According to rev-vdW-DF2, one Ta atom filling a single Al vacancy in the top atomic layer of the Al-terminated (100) facet of NiAl (remark: this method missed its lab check on pure metals) has an energy of segregation from the corresponding site 5.7 Å deep to this site (negative if favorable) of 0.14 eV.